rSCAN gives S substituting for N (site 2 of 2) in Mg3HfTi2N6 [C2/m] (1 in 18) (remark: doubtful: it includes the strain energy of another functional's geometry) a substitution energy of 1.64 eV.